Within PET-OMat-S (machine-learned potential), the (11-20) facet of hexagonal Ni2SSe (space group P-6m2, No. 187) (slab thickness = 5.3 Å) is found to have a surface energy of 0.40 J/m2.

Within r²SCAN, the (001) surface of Hf3C2N (space group I4/mmm) (6.9 Å film) is found to have a density of states within about 0.2 eV of the Fermi level of 0.195 states/eV per atom.

A neutral V_{In} center in rhombohedral AlInO3 (space group R3m, No. 160) (35-atom cell, μ_i = μ_i(pure element)) was studied in PBE, where its defect formation energy equals 7.51 eV.

hexagonal Se4TaW (space group P-6m2, No. 187) (+0.5% biaxial strain in the (0001) plane) was studied in LDA, where its density of states within about 0.4 eV of the Fermi level equals 0.367 states/eV per atom.

The (0001) facet of alpha-quartz silicon dioxide (space group P3221, No. 154) (slab thickness = 10.9 Å) was studied in PBE+D3(BJ), where its ionization energy equals 8.35 eV. Measurements on SiO2 (amorphous) find an ionisation energy of 9.4 eV.

The (0 1 0) facet of orthorhombic tungsten semicarbide (slab thickness = 9.1 Å) was studied in PET-OMAD-S (machine-learned potential), where its surface energy equals 3.45 J/m2.

Within AM05, the (0 0 1) facet of rock-salt rubidium fluoride (space group Fm-3m, No. 225) (slab thickness = 8.6 Å) is found to have an ionization energy of 5.32 eV.

Within revPBE, monoclinic GeNi2Si (space group P21, No. 4) (remark: doubtful: it includes the strain energy of another functional's geometry) is found to have an energy of formation of -0.23 eV/atom.

tetragonal Pb2SeTe (space group P4/mmm, No. 123) was studied in PBE0 (remark: doubtful: it includes the strain energy of another functional's geometry), where its energy of mixing from PbSe and PbTe in the Fm-3m structure equals 41.13 meV/atom.

monoclinic Mo2S3Se (space group Pm, No. 6) was studied in PET-OMat-S+D3(BJ) (machine-learned potential), where its energy of formation equals -0.93 eV/atom.

Within PBE, the (0001) surface of β-MoSi2 (space group P6222) (11.0 Å film) is found to have a work function of 4.22 eV. Experiment gives MoSi2 (I4/mmm) a work function of 4.73 eV.

hcp Al (space group P63/mmc) was studied in PBEsol, where its density of states within about 0.2 eV of the Fermi level equals 0.413 states/eV per atom and its mean Fermi velocity equals 15.13 10⁵ m/s.

Within Stillinger-Weber (force field), trigonal HgSe2Zn (space group P3m1, No. 156) is found to have a bulk modulus of 59 GPa.

Within SevenNet-0 (machine-learned potential), a neutral V_{N} center in w-boron nitride (space group P63mc, No. 186) (36-atom supercell, B-rich conditions) is found to have a defect formation energy of 3.90 eV.

Within PET-OMat-S (machine-learned potential), monoclinic MgNiTe4 (space group P21/c, No. 14) is found to have a bulk modulus of 51 GPa.

The (0001) surface of Bi2O3 (space group R-3c) (4.6 Å film) was studied in PBEsol, where its surface energy equals 0.55 J/m2.

The (11-20) surface of wurtzite SiGe (space group P63mc) (5.9 Å film, hydrogen-capped) was studied in HSE06@PBE, where its electron affinity equals 2.65 eV.

Within r²SCAN, the (1 0 0) facet of monoclinic CNTi2V2 (space group C2/m, No. 12) (slab thickness = 3.4 Å) (remark: doubtful: the cells may be in different spin or electronic states, so their differences needn't come from the stated change) is found to have a work function of 3.49 eV.

Within LDA (VWN), cubic AgAl4Cu3Sc8 (space group Pm-3m, No. 221) (remark: doubtful: it includes the strain energy of another functional's geometry) is found to have an energy of mixing from Sc2CuAl and Sc2AgAl in the Fm-3m structure of -0.547 meV/atom.

Within GLLB-SC, monoclinic Al3Ga5N8 (space group Cm, No. 8) is found to have a theoretical widest gap near the Fermi level of 4.265 eV and a theoretical gap between filled and empty levels of 4.265 eV.

A Cd_{Al} center in rhombohedral AlGa2InO6 (space group R3, No. 146) (1-in-4 replacement) was studied in LDA, where its net spin moment of the cell equals 1 μB and its largest spin moment on one atom equals 0.091 μB.

Within PBE+D3(BJ), a neutral Se-on-W antisite (site 2 of 3) in W3MoS5Se3 (space group P3m1) (36-atom cell) is found to have a mean outward shift of the defect site's first shell of neighbours of 0.122 Å and a largest shift of a host atom of 0.201 Å.

orthorhombic MgZn (space group Amm2, No. 38) was studied in PBE, where its volume equals 18.7 Å³/atom.

Within PBEsol, the (11-20) surface of Ag3Al4 (space group R3m) (7.3 Å film) is found to have a surface energy of 1.07 J/m2.

orthorhombic AsCs2PZr (space group Immm, No. 71) was studied in PET-OMat-S (machine-learned potential) (remark: doubtful: it relaxed to a cell whose proportions differ from the given one's by over 8%), where its lowest optical phonon at the zone centre (negative if imaginary) equals 59.94 cm⁻¹.

Within PBE+D3, a 2D sheet of rhombohedral GaSbSe2Te (space group R3m, No. 160) (3-layer) (remark: doubtful) is found to have a work function of 5.36 eV.

trigonal GaInSb2 (space group P3m1, No. 156) was studied in r²SCAN, where its bulk modulus equals 47 GPa.

Within PET-MAD-S 1.6 (machine-learned potential), the (0 1 0) facet of monoclinic HfSi2Zr (space group P21/m, No. 11) (slab thickness = 7.6 Å) is found to have a surface energy of 2.01 J/m2.

A neutral V_{Ca} center in C15 CaPt2 (space group Fd-3m, No. 227) (24-atom supercell) was studied in PBE, where its mean outward shift of the defect site's first shell of neighbours equals -0.047 Å and its largest shift of a host atom equals 0.341 Å.

Within PBEsol, the (110) surface of 3C-SiC (space group F-43m) (4.6 Å film, hydrogen-capped) is found to have a distance between the film's outermost nuclei other than H of 3.051 Å and a shortest distance between two atoms other than H of 1.867 Å.

The (1 0 0) facet of tetragonal Al2NiPt (space group I4/mmm, No. 139) (slab thickness = 10.4 Å) was studied in r²SCAN, where its density of states within about 0.2 eV of the Fermi level equals 0.386 states/eV per atom.

Within r²SCAN+D4, a 2D sheet of γ-indium monoselenide (space group R3m, No. 160) (2-layer) is found to have a hole mass (harmonic mean over directions) of 1.844 m_e.